Computed values

| crystal | space group | system | functional | result |
|---|---|---|---|---|
| Ni<sub>4</sub>GeSi | No. 59 | uniaxially strained by -1.6% along [010] | MACE-MPA-0 (machine-learned potential) | elastic strain energy 2.556 meV atom⁻¹; axial stress under uniaxial loading (tensile positive) -4.584 GPa |
| zinc-blende AlN | - | +1.6% (001) biaxial strain, out-of-plane dimension fixed | PET-OMAD-S+D3(BJ) (machine-learned potential) | elastic strain energy 7.074 meV atom⁻¹; average of the two in-plane principal stresses (tension taken as positive) 6.665 GPa |
| HfTiO4 | Pmc21 | -0.75% biaxial strain in the (100) plane | PET-OMAD-S (machine-learned potential) | elastic strain energy 0.380 meV atom⁻¹; average of the two in-plane principal stresses (tension taken as positive) -0.465 GPa |
| kesterite Cu<sub>2</sub>ZnSnSe<sub>4</sub> | - | biaxially strained by -1.5% in the (001) plane | SevenNet-0 (machine-learned potential) | elastic strain energy 1.601 meV atom⁻¹; average of the two in-plane principal stresses (tension taken as positive) -0.719 GPa |
| RuTe<sub>2</sub> | No. 205 | biaxially strained by +3% in the (001) plane | DFT (r2SCAN) | elastic strain energy 33.74 meV atom⁻¹; average of the two in-plane principal stresses (tension taken as positive) 7.569 GPa |
| α-Si<sub>3</sub>N<sub>4</sub> | - | biaxially strained by +1.5% in the (0001) plane | PET-OMAD-S+D3(BJ) (machine-learned potential) | elastic strain energy 6.756 meV atom⁻¹; average of the two in-plane principal stresses (tension taken as positive) 6.838 GPa |
| C | - | sheet, +1.2% biaxial strain in its plane | GFN1-xTB (tight binding) | elastic strain energy 10.93 meV atom⁻¹; average in-plane stress σ<sub>2D</sub> (+ tensile, − compressive) 5.423 N/m |
| Mg<sub>2</sub>ZnO<sub>3</sub> | No. 164 | biaxially strained by +1.2% in the (0001) plane | DFT (PBEsol) | elastic strain energy 3.067 meV atom⁻¹; average of the two in-plane principal stresses (tension taken as positive) 4.218 GPa |